DFT results

DFT (r2SCAN) run on Y5HfN6 [C2/m], (131) surface, ending in N over Y5HfN4 finished: vacuum work function = 1.82 eV
DFT (r2SCAN) run on Ruddlesden–Popper Sr4Ru3O10 [Cmce, No. 64], neutral strontium vacancy defect (VSr), 8d site (0.3, 0, 0), Sr-rich conditions finished: E_f = 5.47 eV
DD-RSH-CAM run on SbAs3Se6 [P21/m], Se on Sb's site finished: trap level E_t − E_v (-1/+1) = 0.17 eV, trap depth E_c − E_t (-1/+1) = 0.70 eV
r²SCAN with HSE06 band edges run on ZnAl10O16 [R3m], Zn vacancy, in the growth that favours it most finished: formation energy at the VBM for charge state +4 = 2.08 eV, formation energy at the VBM for charge state +2 = 2.42 eV, formation energy at the VBM for charge state -1 = 5.41 eV, formation energy at the VBM for charge state -2 = 8.08 eV
r²SCAN+U run on CrVO4-type TiPO4, neutral titanium vacancy defect (VTi), Ti-rich limit finished: E_f = 6.73 eV
DFT (r2SCAN) run on Mg8ZnN6 [P6_3/mcm, No. 193] finished: cell volume per atom = 12.4 A^3/atom
DFT (r2SCAN) run on CrN [P-6m2, No. 187], neutral nitrogen vacancy defect (VN), N-rich limit finished: E_f = 1.27 eV
r²SCAN+rVV10 with HSE06 band edges run on C20H14O2 [P-1, No. 2], fluorine incorporated on the oxygen sublattice (FO) (remark: further charges may be stable) finished: trap level E_t − E_v (0/+1) = 1.35 eV, donor ionization energy (0/+1) = 2.22 eV
r²SCAN+rVV10 with HSE06 band edges run on BiAl2Se4 [P4/nnc, No. 126], bromine incorporated on the selenium sublattice (BrSe), optimal growth conditions for forming the defect finished: formation energy at the VBM for charge state +1 = -0.88 eV, formation energy at the VBM for charge state 0 = 1.29 eV, formation energy at the VBM for charge state -1 = 3.59 eV
hybrid DFT (HSE06) run on Se2O5 (10-1) [P2_1/c, No. 14], a half layer of O termination above O, O, SeO, a half layer of O and Se, from the bulk band edges finished: electron affinity χ = 4.82 eV
hybrid DFT (HSE06) run on Cd2Sn2AsP3 [C2, No. 5], antisite tin on the cadmium sublattice (SnCd) (remark: further charges may be stable) finished: trap level E_t − E_v (+1/+2) = 0.94 eV, trap depth E_c − E_t (+1/+2) = 0.02 eV, trap level E_t − E_v (0/+1) = 0.97 eV, donor ionization energy (0/+1) = 0.00 eV
r²SCAN+rVV10 run on Hf0.35Zr0.65Se3 [P2_1/m, No. 11], chemically disordered alloy finished: formation enthalpy = -1.22 eV atom⁻¹
DFT (r2SCAN) run on C15 TaCr2 (100), Ta termination above 2 Cr finished: vacuum work function = 4.00 eV
r²SCAN+rVV10 with HSE06 band edges run on Sr2ZnP2 [Cmc2_1, No. 36], hydrogen in an interstitial position (H_i), optimal growth conditions for forming the defect finished: formation energy at the VBM for charge state +1 = 0.45 eV, formation energy at the VBM for charge state -1 = 2.02 eV
DFT (r2SCAN) run on YZn12 [I4/mmm], (110) surface, ending in half a plane of Zn over 2 Zn and 2 Zn and, on the other side, ending in half a plane of Zn over 2 Zn and YZn2 finished: mean surface excess energy per unit area = 1.29 J m⁻², average of the principal surface stresses (mean of both faces, tension positive) = 1.5 N/m
DFT (r2SCAN) run on GdAl2 (111) [Fd-3m, No. 227], a half layer of Gd termination above Al finished: vacuum work function = 3.44 eV